Computed values

Within DD-PBE0, an O vacancy capturing one H in amorphous In-Sb-O (In:Sb = 5:1) (remark: a learned potential made the glass; not checked against measurements; leaves out levels buried in the valence band; some of its traps are shallow in r2SCAN, and may ionise in a larger cell) is found to have a standard deviation over sites of the filled Kohn-Sham defect level (charge -1) of 0.28 eV.

Within ωB97M-V//ωB97X-D3(BJ), the gas-phase dissociative electron attachment e⁻ + ScCl3(NMe3) → ScCl2(NMe3) + Cl⁻ (remark: not checked against measurements) is found to have a thermochemical threshold energy at 0 K of 1.77 eV.

Within optB86b-vdW on r²SCAN geometries, Cd on Si's site in ZrSi2 (Cmcm) (the lowest of the inequivalent sites, rich limits set by the pure elements or spontaneous vacancies, ignoring other compounds) (remark: not checked against measurements) is found to have a solution energy (Zr-rich, Cd from bulk Cd) of -0.23 eV and a solution energy (Si-rich, Cd from bulk Cd) of 0.77 eV.

Within harmonic transition-state theory on optB88-vdW//rev-vdW-DF2, the reaction Mo((CH3)3CN)2(N(CH3)2)2* → Mo((CH3)3CN)2(CH3NCH2)(N(CH3)2)* + H* on Si-terminated tetragonal MoSi2(112) precovered with 1.8 (CH3)3CN per nm² (1.65 nm² cell) (remark: the same calculation in rev-vdW-DF2 missed its lab check on clean surfaces' barriers; the barrier may be far too high, as the path may not begin at the reactant's lowest pose; the surface itself rearranges; only an estimate, as no saddle converged; may be too fast, as any rise to the separated fragments isn't counted) is found to have a log10 of the reaction probability per collision from the gas (300 °C, if the layer doesn't block it) of -4.3.

Within RPBE, Pd adatom at a close-packed Mo(110) step (remark: the same calculation in r2SCAN+rVV10 missed its lab check on barriers) is found to have a hopping barrier on the upper terrace of 0.405 eV, a hopping barrier along the step's foot of 0.269 eV, a barrier for descending the step by a hop, from its upper edge of 0.652 eV, a Ehrlich-Schwoebel barrier by a hop (descent saddle less terrace saddle) of 0.370 eV, a barrier for descending the step by exchange, from its upper edge of 1.068 eV and a Ehrlich-Schwoebel barrier by exchange (descent saddle less terrace saddle) of 0.786 eV.

Within r²SCAN, cubic SrTiO3 (Pm-3m) with Hf on 12.5% of the Ti sites (2.1×10²¹ cm⁻³) (periodic array of neutral dopants, at the undoped r2SCAN lattice, no spin-orbit coupling) (remark: the same calculation in HSE06 missed its lab check; forms that distort the whole host were lower) is found to have a calculated change in the band gap on doping (between the host-like band edges) of 0.102 eV.

outdiffusion of atomic phosphorus at the nickel/silicon-terminated NiSi(111) surface (axes b < a < c, 1.3 P atoms/nm², from its most stable site 2.15 to 4.3 Å deep to that up to 2.15 Å deep) was studied in rev-vdW-DF2 (remark: not checked against measurements; metastable, as a structure with a displaced host atom lies over 1 eV lower; the saddle leads to a state with a displaced host atom; not the effective barrier, as the route passes a lower minimum that would trap the atom), where its energy of the saddle point relative to the starting site (without zero-point energy) equals 0.00 eV.

Within HISS, a hafnium atom occupying an aluminum lattice site (HfAl) in wurtzite AlN (P6_3mc, hexagonal) (net spin 0 μB at charge +1 and 1 μB at charge 0) (remark: such values missed their lab check) is found to have an emission width at 0 K (hole capture at charge 0) of 0.60 eV.

Within r²SCAN molecular dynamics, the recoil ejection of N from the surface of (0001)-oriented beta-Si3N4 with 6.0 NH2 plus 6.0 NH per nm² of surface (kick along the outward normal to the N atom, which has 3 N-Si bonds to the surface and lies 2.10 Å below the highest atom, 1.50 nm² cell at 0 K, one trajectory after a recoil of 13.11 eV, the departing fragment being the kicked atoms with any ligands that hung on them, less any that have broken away) is found to have a magnetic moment within the departing fragment's atomic spheres (at 136.35 fs) of 1.25 μB, a magnetic moment within the departing fragment's atomic spheres (at 167.79 fs) of 1.30 μB and a magnetic moment within the departing fragment's atomic spheres (at 197.65 fs) of 1.29 μB.

Within LAK on r²SCAN geometries, an In atom (bonded to 6 O; 3.85 Å from the defect) at an O vacancy (charge 0; the missing O was bonded to 1 In, 2 Ga and 1 Zn; nearest metals Ga at 1.5 Å, Zn at 1.8 Å, In at 2.3 Å, Ga at 2.8 Å and Zn at 3.1 Å) in In-Ga-Zn oxide (amorphous, 1:4:1 metal atomic ratio) (remark: such values missed their lab check, which had only other elements; a learned potential made the glass) is found to have a quadrupole coupling C_Q of ¹¹⁵In of -120 MHz.

A Zn atom (neighbours O at 1.89, 1.92, 2.04 and 2.06 Å; nearest metal Zn at 2.51 Å; 1.93 Å from the defect) at an O vacancy (charge +2; the missing O was bonded to 1 Ga and 2 Zn; nearest metals Zn at 1.9 Å, Ga at 2.2 Å, Zn at 2.6 Å, Ga at 3.2 Å and Ga at 3.9 Å) in a-Ga-Zn-O (cation ratio Ga:Zn = 1:2) was studied in HSE06 on r²SCAN geometries (remark: such values missed their lab check; a learned potential made the glass; includes a lasting rearrangement of the glass), where its quadrupole coupling C_Q of ⁶⁷Zn equals -27.0 MHz and its field-gradient asymmetry η equals 0.50.

The etch step CCl4(g) → CCl3 (near the surface, with no covalent bond to it) + Cl (on 1 Sn), where the CCl3 is held as a cation (CCl4 breaking its C-Cl bond) on pristine rutile SnO2(110) (1.29 nm² cell) was studied in r²SCAN+rVV10 (remark: not checked against measurements; sensitive to the slab's thickness; the product is barely a minimum), where its reverse barrier equals 0.00 eV.

the gas-phase ligand exchange Cu(dmap)2 + SiH(CH3)3 → CuH(dmap) + Si(CH3)3(OCH(CH2N(CH3)2)(CH3)) (dmap: 1-dimethylamino-2-propoxide) was studied in PBE0-D3(BJ)//ωB97X-D3(BJ) (remark: not checked against measurements), where its reaction enthalpy at 298 K equals 39.7 kJ/mol.

An ordered monolayer of the thiol C11H25NS (R-SH → RS* + H*, R = 11-aminoundecyl, H* on a surface anion) on clean wurtzite ZnO(10-10) slab (3.98 molecules per nm², 2 per cell) was studied in rev-vdW-DF2 (remark: this kind of calculation missed its lab check; such tilts were far too large), where its mean tilt of the tails from the surface normal equals 46 degrees.

An In atom (bonded to 6 O; 3.89 Å from the defect) at an O vacancy holding one H (charge -1; as H on metal; the missing O was bonded to 2 In and 2 Zn; nearest metals Zn at 1.8 Å, Zn at 2.0 Å, In at 2.1 Å, In at 2.6 Å and Zn at 3.8 Å) in amorphous InGaZnO4 (a-InGaZnO4) was studied in r²SCAN (remark: such values missed their lab check, which had only other elements; a learned potential made the glass; it may ionize in a larger cell; metals trap two of the electrons, and in HSE06 such forms are almost never as stable as charge +1), where its quadrupole coupling C_Q of ¹¹⁵In equals 285 MHz and its field-gradient asymmetry η equals 0.42.

CH3OH adsorbed on Ru(10-15) precovered with 1.8 acac per nm² (1.69 nm² cell, acac: acetylacetonate) was studied in r²SCAN+rVV10//rev-vdW-DF2 (remark: the same calculation in rev-vdW-DF2 missed its lab check on clean surfaces), where its adsorption energy (negative if bound) equals -1.70 eV.

Within r²SCAN on r²SCAN+rVV10 geometries, a free-standing (101) slab of tetragonal (P42/nmc) HfO2 with 6 cation layers (indexed on a 3.6 × 3.6 × 5.2 Å cell, with 2 H2O taken up on each face, doped with 1 Si for Hf per 45 Å² cell, dopants in the second cation layer at the face with the lower vacuum level before doping) (remark: not checked against measurements) is found to have a solution energy (taking up α-cristobalite and giving off monoclinic HfO2) of 0.474 eV per Si.

A C atom (in a molecule with no bond to the surface; bonded to 2 H, N and C; one of 2 alike) of intact adsorbed SiMe3(NEt2) on amorphous Al2O3 with a surface OH density of 7.2 nm⁻² (coverage 0.90 per nm²) was studied in r²SCAN+rVV10 (remark: one small patch, and a learned potential made the glass; the surface is metastable, as it has a lower form), where its shortest bond length C-H equals 1.09 Å, its longest bond length C-H equals 1.10 Å, its bond length C-N equals 1.48 Å, its bond length C-C equals 1.52 Å and its height above the adsorbate-free surface's top heavy atom equals 0.7 Å.

the gas-phase reaction Co(OAc)3 → Co(OAc)2 + OAc was studied in a collision-limit estimate on CCSD(T)//PBE0-D3(BJ) (remark: not checked against measurements; the program warned about an electronic state), where its log10 of an upper bound on the high-pressure rate constant in s⁻¹ (200 °C) equals -4.1, its log10 of an upper bound on the high-pressure rate constant in s⁻¹ (300 °C) equals 0.4 and its log10 of an upper bound on the high-pressure rate constant in s⁻¹ (400 °C) equals 3.5.

The band of the rock of CH3 bonded to N (the 2nd highest in wavenumber of 3 such; 3 modes per cell) at the reacting site after the step Ge-H* + Hf(NMe2)4 → Ge-Hf(NMe2)3* + HNMe2 on fully H-covered Ge(111) surface (one terminal H per first-layer Ge) (1.2 nm² cell) was studied in PBEsol (remark: the product may have lower forms), where its harmonic wavenumber (intensity-weighted mean) equals 1098 cm-1.

Within optB88-vdW//rev-vdW-DF2, the dissociation of adsorbed Si3H8 into adsorbed SiH3SiH2SiH2 and H on the F-covered, Si-terminated Mo3Si(110) surface (14.8 F nm⁻²) (1.35 nm² cell) (remark: the same calculation in rev-vdW-DF2 missed its lab check on clean surfaces' barriers; the surface itself rearranges; the layer rearranges into a lower form than its reference; it may split as it lands; the layer has a lower arrangement that the search missed; counts from the reactant's rearranged layer; the top may be too high, as its layer is in a higher form than the reactant's; may include a further rebuilding of the surface) is found to have an activation barrier from the adsorbed reactant of 0.74 eV.

one H atom on free-standing graphene with a six-atom hole (one ring) whose 6 rim atoms are replaced by O (where it lands) was studied in RPBE-D3(0) on r²SCAN+rVV10 geometries, where its net spin moment equals 1 μB.

aqueous-phase Hf–O bond scission in the cluster model Hf(OH)3–OZr(OH)3 of doped or mixed HfO2 by a HF + H3O⁺ etchant (3 further explicit waters, etchant at 1 mol/L, its parts already together, an alternative to the lowest path found, a path on which the metal first binds the new group) was studied in r²SCAN-D4/SMD//B3LYP-D4 (remark: this method missed its lab check; the metal has fewer neighbors than in many solids, so may react far more easily than its film; the metal may hold too few waters; ωB97M-V's barriers on metals are below measured ones; forms with a further bridge, which can be much lower, were left out), where its Gibbs energy barrier at 25 °C (largest rise from the reactants or any minimum reached first) equals 55.9 kJ/mol.

Within ωB97X-D3(BJ), the first-order saddle point on the gas-phase protolysis pathway from NbClF4 + HCl to NbCl2F3 + HF (singlet path) is found to have a Nb-F distance (breaking bond) of 2.08 Å, a Nb-F Mayer bond order (breaking bond) of 0.49, a H-Cl distance (breaking bond) of 1.53 Å, a H-Cl Mayer bond order (breaking bond) of 0.52, a Nb-Cl distance (forming bond) of 2.59 Å and a Nb-Cl Mayer bond order (forming bond) of 0.57.